Computed values

[r2SCAN+rVV10] Pb3Sn5Se8 (space group Cm) (remark: doubtful: it includes the strain energy of another functional's geometry): energy of mixing from SnSe and PbSe in the Pnma structure = 8.305 meV/atom